DFT results

We ran WC on Ti2Ag5(110) surface (I4/mmm) (6.1 Å film) and found that its E_vac − E_F is 3.94 eV.
We ran r²SCAN on a (10-10) film of Cu7Zn2 (about 12 Å thick) and found that its E_vac − E_F is 4.76 eV.
We ran r²SCAN on the (101) surface of Al8Si (I4/mmm) (3.6 Å film) and found that its E_vac − E_F is 4.52 eV.
We ran HSE06 on CaMnFeSi2(100) surface (I-4m2) (5.8 Å film) and found that its E_vac − E_F is 3.67 eV.
When RbAgInCl6(100) surface (C2) (3.5 Å film) is calculated with PBEsol, the E_vac − E_F is 6.11 eV.
We ran LDA on In6Ga2Bi(010) surface (C2/m) (9.4 Å film) and found that its E_vac − E_F is 4.19 eV.
We ran r2SCAN+D4 on a sheet of CuO2 (copper dioxide) (R-3m) (1 layer) and found that its E_vac − E_F is 7.77 eV.
When Fe3Co(100) surface (P4/nmm) (5.6 Å film) is calculated with HSE06, the E_vac − E_F is 3.54 eV.
We ran r²SCAN on GaSnBi(110) surface (I4mm) (12.2 Å film) and found that its E_vac − E_F is 4.07 eV.
We ran r2SCAN+SOC on the (001) surface of NbPtGe (Pnma) (7.5 Å film) and found that its E_vac − E_F is 4.47 eV.
We ran PBEsol on the (110) surface of TaRhCoZn (F-43m) (8.5 Å film) and found that its E_vac − E_F is 4.68 eV.
We ran HSE06 on the (10-11) surface of YSi2 (P6/mmm) (15.7 Å film) and found that its E_vac − E_F is 4.06 eV. Measurements on YSi2 (phase not stated) find a work function of 3.26 eV.
We ran r2SCAN+SOC on SrCaF2(10-10) surface (R-3m) (11.8 Å film) and found that its E_vac − E_F is 2.71 eV.
When the (10-10) surface of YCu3Ga2 (P63/mmc) (3.5 Å film) is calculated with HISS (remark: doubtful), the E_vac − E_F is 4.04 eV.
We ran LDA on Ni3CuAl3(11-20) surface (R3m) (5.3 Å film) and found that its E_vac − E_F is 4.37 eV.
When the (10-10) surface of Pd2Ag7 (P-31m) (4.3 Å film) is calculated with r2SCAN+SOC (remark: doubtful), the E_vac − E_F is 4.29 eV.
We ran HSE12+SOC on a (001) film of AuAg4 (about 10 Å thick ({100} on the underlying cubic axes), with Cu for the outermost Ag) and found that its E_vac − E_F is 3.94 eV.
When a (11-20) film of Ca2N (calcium subnitride) (about 7 Å thick, with Sr for the outermost Ca) is calculated with rev-vdW-DF2 (remark: doubtful: the pseudopotential, basis or grid may have caused an error), the E_vac − E_F is 2.07 eV.
When Zr6AlAs2(10-10) surface (P-62m) (12.7 Å film) is calculated with HSE06, the E_vac − E_F is 3.31 eV.
We ran r2SCAN+rVV10 on Ti4RhCo(101) surface (P4/mmm) (11.4 Å film) and found that its E_vac − E_F is 3.30 eV.
When the (101) surface of Pt2Ag3 (I4/mmm) (5.5 Å film) is calculated with r²SCAN, the E_vac − E_F is 4.73 eV.
When Zr3GeO(110) surface (Cmcm) (6.7 Å film) is calculated with r²SCAN, the E_vac − E_F is 3.45 eV.
When a (100) film of CaInN (about 11 Å thick (on the ordered crystal's own axes), with Tl for the outermost In) is calculated with PBEsol, the E_vac − E_F is 3.26 eV.
When Zr4CoGa(110) surface (P4/mcc) (9.2 Å film) is calculated with HSE06, the E_vac − E_F is 3.21 eV.